Simulation summary

CO2-III (space group Cmce) was studied in AFQMC, where its cohesive energy per atom equals 5.695 eV atom⁻¹.